First-principles data

compound & system & method & remark & shortest axis of the pseudocubic unit cell [Å] & intermediate axis length of the pseudocubic unit cell [Å] & length of the longest pseudocubic cell edge [Å] \\
\hline
tetragonal polymorph of HfO2 (P42/nmc) with tin replacing 37.5% of the host cations & cell and ions relaxed to zero stress, single Hf20Sn12O64 SQS cell & r²SCAN & not checked against measurements; the tetragonal cell is distorted, and is tetragonal only on average & 5.044 & 5.091 & 5.318 \\
tetragonal P42/nmc HfO2 with Sr substituting 6.25% of the cation sites and charge-compensating vacancies on 3.12% of the O sites & 0% biaxial strain relative to the polar phase's (111) plane, lowest-energy orientation for this phase, one Hf30Sr2O62 SQS cell & r²SCAN+rVV10 & not checked against measurements; the tetragonal cell is distorted, and is tetragonal only on average & 5.097 & 5.123 & 5.156 \\
polar orthorhombic HfO2 (space group Pca2₁) & epitaxially strained to the (001) plane of the polar phase at -2% biaxial strain, in its own lowest-energy orientation & PBEsol & not checked against measurements & 4.917 & 5.124 & 5.245 \\
tetragonal (P42/nmc) HfO2 with Sc on 6.25% of the cation sites and compensating vacancies on 1.56% of the O sites & stress-free, one quasi-random Hf30Sc2O63 cell & HSE06 & not checked against measurements & 5.059 & 5.059 & 5.163 \\
Ti-doped m-HfO2 (P21/c), 37.5 cat% Ti & cell and ions relaxed to zero stress, single Hf20Ti12O64 SQS cell & r²SCAN+rVV10 & not checked against measurements & 4.984 & 5.066 & 5.202 \\
polar orthorhombic (Pca21) ZrO2 with Sr on 3.12% of the cation sites and compensating vacancies on 1.56% of the O sites & clamped to the polar phase's (111) plane at +2% biaxial strain, in its own lowest orientation, one quasi-random Zr31SrO63 cell & r²SCAN+rVV10 & not checked against measurements & 5.107 & 5.138 & 5.326 \\
HfO2 with the monoclinic P21/c structure and dual cation substitution by La (6.25%) and Mo (3.12%) & cell and ions relaxed to zero stress, single Hf29La2MoO64 SQS cell & PBEsol & not checked against measurements & 5.134 & 5.208 & 5.303 \\
orthorhombic antipolar Hf0.5Zr0.5O2 (space group No. 61, Pbca) containing erbium on 18.8% of its cation sites and charge-balancing oxygen vacancies on 4.69% of its O sites & cell and ions relaxed to zero stress, single Hf13Zr13Er6O61 SQS cell & LDA & not checked against measurements; the antipolar phase is strongly distorted; a more distorted form of the stress-free antipolar phase is lower & 5.046 & 5.088 & 5.163 \\
tetragonal P42/nmc ZrO2 with Gd substituting 6.25% of the cation sites and charge-compensating vacancies on 1.56% of the O sites & +3% biaxial strain relative to the polar phase's (111) plane, lowest-energy orientation for this phase, one Zr30Gd2O63 SQS cell & PBEsol & not checked against measurements; the tetragonal cell is distorted, and is tetragonal only on average & 5.144 & 5.150 & 5.257 \\
tetragonal polymorph of Hf0.5Zr0.5O2 (P42/nmc) with titanium replacing 6.25% of the host cations & -1% biaxial strain relative to the polar phase's (001) plane, lowest-energy orientation for this phase, one Hf15Zr15Ti2O64 SQS cell & PBEsol & not checked against measurements; the tetragonal cell has distorted in this method & 4.964 & 5.113 & 5.181 \\
antipolar o-ZrO2 (Pbca) with Ti substituted at 6.25% of the cation sites & -3% biaxial strain relative to the polar phase's (001) plane, lowest-energy orientation for this phase, one Zr30Ti2O64 SQS cell & r²SCAN+rVV10 & not checked against measurements & 4.889 & 5.106 & 5.281 \\
non-polar orthorhombic (Pbcn) HfO2 with Zr on 75% of the cation sites, with the dopants filling adjacent cation planes in turn, normal to the polar phase's c axis & Zr24Hf8O64 cell at its equilibrium lattice parameters & r²SCAN+rVV10 & - & 4.980 & 5.202 & 5.676 \\